Zn2SiO4-III (space group Pnma)
functional: r2SCAN
mean energy of the longitudinal polar phonons: 66 meV

monoclinic Ag2Mg2TeO6 (space group C2/m)
functional: r2SCAN
mean energy of the longitudinal polar phonons: 62 meV

monoclinic LaCuTeS (space group P21/c)
functional: r2SCAN
mean energy of the longitudinal polar phonons: 22 meV

Ag3TaSe2S2 (space group Cmm2)
functional: r2SCAN+rVV10 and r2SCAN
mean energy of the longitudinal polar phonons: 30 meV

orthorhombic Ba2MgP2 (space group Cmc21)
functional: r2SCAN+rVV10 and r2SCAN
mean energy of the longitudinal polar phonons: 32 meV

brookite (TiO2)
functional: r2SCAN
mean energy of the longitudinal polar phonons: 94 meV

rhombohedral TlDyS2 (space group R-3m)
functional: r2SCAN+rVV10 and r2SCAN
mean energy of the longitudinal polar phonons: 28 meV

tetragonal ThOS (space group P4/nmm)
functional: r2SCAN
mean energy of the longitudinal polar phonons: 51 meV

ZnS2 (space group Pa-3)
functional: r2SCAN
mean energy of the longitudinal polar phonons: 29 meV

PrBi2O4Cl (space group P4/mmm)
functional: r2SCAN
mean energy of the longitudinal polar phonons: 45 meV

rhombohedral KIO3 (space group R3m)
functional: r2SCAN
mean energy of the longitudinal polar phonons: 32 meV

orthorhombic SrGeOSe2 (space group P212121)
functional: r2SCAN
mean energy of the longitudinal polar phonons: 24 meV

tetragonal InGaN2 (space group I-42d)
functional: r2SCAN
mean energy of the longitudinal polar phonons: 79 meV

tetragonal Be2SnSiAs4 (space group I-4)
functional: r2SCAN
mean energy of the longitudinal polar phonons: 38 meV

SrZnOTe (space group P63mc)
functional: r2SCAN
mean energy of the longitudinal polar phonons: 33 meV

hexagonal La3AgSiS7 (space group P63)
functional: r2SCAN
mean energy of the longitudinal polar phonons: 33 meV